Calculated properties

## low-density non-crystalline InGaZnO4 (mass density 4.75 g/cm³), O atom (bonded to 2 Ga and 1 Zn; 3.00 Å from the defect) at interstitial H (charge +1; as a hydroxyl; nearest metals Ga at 2.4 Å, In at 2.6 Å, Zn at 2.8 Å, Ga at 3.2 Å and Zn at 3.3 Å)
LAK on r2SCAN geometries results
remark: such values missed their lab check; a learned potential made the glass; the sign means little, as η is near 1
C_Q (e²qQ/h) of ¹⁷O: -4.58 MHz

## amorphous In-Ga-Zn oxide (In:Ga:Zn = 2:1:1), O atom (bonded to 1 In, 1 Ga and 2 Zn; to 1 In, 1 Ga and 1 Zn without the defect; 3.39 Å from the defect) at interstitial H (charge -1; as a hydroxyl; nearest metals Ga at 2.3 Å, Zn at 2.5 Å, In at 2.7 Å, In at 2.8 Å and Zn at 2.8 Å)
LAK on r2SCAN geometries results
remark: such values missed their lab check; a learned potential made the glass; it may ionize in a larger cell; metals trap two of the electrons, and in HSE06 such forms are almost never as stable as charge +1; includes a lasting rearrangement of the glass
C_Q (e²qQ/h) of ¹⁷O: 3.05 MHz

## a-In–Ga–Zn–O with cation ratio In:Ga:Zn = 1:3:2, O atom (bonded to 1 In, 1 Ga and 2 Zn at 1.91 to 2.23 Å), quenched structure 5, no defects
r2SCAN meta-GGA results
remark: such values missed their lab check; a learned potential made the glass
C_Q (e²qQ/h) of ¹⁷O: 3.06 MHz
asymmetry parameter η of the electric field gradient tensor: 0.71

## a-In–Ga–Zn–O with cation ratio In:Ga:Zn = 4:1:1, O atom (bonded to 4 In; 2.74 Å from the defect) at an O vacancy holding one H (charge -1; as H on metal; the missing O was bonded to 2 In and 1 Ga; nearest metals In at 1.7 Å, In at 1.8 Å, In at 2.1 Å, In at 3.0 Å and In at 3.6 Å)
r2SCAN meta-GGA results
remark: such values missed their lab check; a learned potential made the glass; it may ionize in a larger cell; metals trap two of the electrons, and in HSE06 such forms are almost never as stable as charge +1
C_Q (e²qQ/h) of ¹⁷O: 3.19 MHz
asymmetry parameter η of the electric field gradient tensor: 0.76

## a-In–Ga–Zn–O with cation ratio In:Ga:Zn = 2:2:1, O atom (bonded to 2 In and 1 Zn; 2.92 Å from the defect) at interstitial H (charge -1; as a hydroxyl; nearest metals Zn at 2.6 Å, In at 2.7 Å, In at 2.8 Å, In at 3.0 Å and Ga at 3.2 Å)
HSE06 on r2SCAN geometries results
remark: such values missed their lab check; a learned potential made the glass; metals trap two of the electrons, and in HSE06 such forms are almost never as stable as charge +1; includes a lasting rearrangement of the glass
C_Q (e²qQ/h) of ¹⁷O: 5.48 MHz